Simulation summary

We ran EAM (force field) on Ti3MoCu3 (space group R3m) and found that its Hill shear modulus is 31.53 GPa, its E_Hill is 86.28 GPa, its elastic stiffness constant C11 is 162.3 GPa, its elastic stiffness constant C12 is 79.89 GPa, its elastic stiffness constant C13 is 75.52 GPa and its elastic stiffness constant C33 is 199.4 GPa.
We ran DFT (PBEsol) on Hg3BeSTe3 (space group R3m, No. 160) and found that its Hill shear modulus is 15.76 GPa, its E_Hill is 42.61 GPa, its elastic stiffness constant C11 is 68.68 GPa, its elastic stiffness constant C12 is 34.78 GPa, its elastic stiffness constant C13 is 34.46 GPa and its elastic stiffness constant C33 is 90.35 GPa.
We ran r2SCAN meta-GGA on MgLi2TiS4 (space group I-42m, No. 121) and found that its Hill shear modulus is 15.56 GPa, its E_Hill is 41.55 GPa, its elastic stiffness constant C11 is 60.44 GPa, its elastic stiffness constant C12 is 39.42 GPa and its elastic stiffness constant C13 is 33.50 GPa.
When CsCrS2O8 (space group P-3, No. 147) is calculated with DFT (PBEsol), the Hill shear modulus is 24.61 GPa, the E_Hill is 58.47 GPa, the elastic stiffness constant C11 is 79.29 GPa, the elastic stiffness constant C12 is 9.20 GPa, the elastic stiffness constant C13 is 19.33 GPa and the elastic stiffness constant C33 is 37.88 GPa.
We ran PET-MAD-S 1.6 (machine-learned potential) on LaCdPb (space group P6_3mc, No. 186) and found that its Hill shear modulus is 26.37 GPa, its E_Hill is 68.18 GPa, its elastic stiffness constant C11 is 96.71 GPa, its elastic stiffness constant C12 is 43.49 GPa, its elastic stiffness constant C13 is 41.43 GPa and its elastic stiffness constant C33 is 61.89 GPa.
When Ta3NbSn2Se12 (space group P1, No. 1) is calculated with MACE-MPA-0 (machine-learned potential) (remark: doubtful: it relaxed to a cell whose proportions differ from the given one's by over 8%), the Hill shear modulus is 6.70 GPa, the E_Hill is 16.71 GPa, the ν_VRH is 0.246, the isotropic aggregate VP is 1.809 km s⁻¹, the polycrystalline transverse sound velocity is 1.050 km s⁻¹ and the Debye temperature from elastic wave velocities is 114.7 K.
When Sr2NiAu (space group P6_3/mmc, No. 194) is calculated with MACE-MPA-0 (machine-learned potential), the Hill shear modulus is 11.46 GPa, the E_Hill is 29.92 GPa, the elastic stiffness constant C11 is 56.50 GPa, the elastic stiffness constant C12 is 28.04 GPa, the elastic stiffness constant C13 is 9.42 GPa and the elastic stiffness constant C33 is 36.26 GPa.
When Mn3Fe2Pd (space group P3m1) is calculated with PET-OMat-S (machine-learned potential) (remark: not the ground state), the Hill shear modulus is 97.37 GPa, the E_Hill is 234.6 GPa, the elastic stiffness constant C11 is 296.7 GPa, the elastic stiffness constant C12 is 77.95 GPa, the elastic stiffness constant C13 is 31.41 GPa and the elastic stiffness constant C33 is 316.4 GPa.
We ran GFN1-xTB (tight binding) on Bi4SeSTe4 (space group C2/m, No. 12) (C2/m ordered phase, 100% dissimilar pairs) and found that its Hill shear modulus is 22.20 GPa, its E_Hill is 58.94 GPa, its Γ-point frequency of the computational cell's topmost phonon branch is 242.5 1/cm, its ΔE relative to the Pm configuration is 4.670 meV per atom and its ν_VRH is 0.328.
When LaNiO6I (space group P312, No. 149) is calculated with r2SCAN meta-GGA, the Hill shear modulus is 52.11 GPa, the E_Hill is 138.5 GPa, the elastic stiffness constant C11 is 222.8 GPa, the elastic stiffness constant C12 is 116.4 GPa, the elastic stiffness constant C13 is 92.55 GPa and the elastic stiffness constant C33 is 179.0 GPa.
When TiNb2AlC2 (space group P63/mmc) (on the lattice of TiMo2AlC2) is calculated with MACE-MPA-0 (machine-learned potential), the Hill shear modulus is 156.2 GPa, the E_Hill is 402.4 GPa, the elastic stiffness constant C11 is 520.4 GPa, the elastic stiffness constant C12 is 244.9 GPa, the elastic stiffness constant C13 is 215.0 GPa and the elastic stiffness constant C33 is 469.1 GPa.
When MgSnS2 (space group Pmmm, No. 47) is calculated with PET-OMat-S (machine-learned potential), the Hill shear modulus is 30.45 GPa, the E_Hill is 78.40 GPa, the ν_VRH is 0.287, the isotropic aggregate VP is 5.064 km s⁻¹, the polycrystalline transverse sound velocity is 2.766 km s⁻¹ and the Debye temperature from elastic wave velocities is 329.7 K.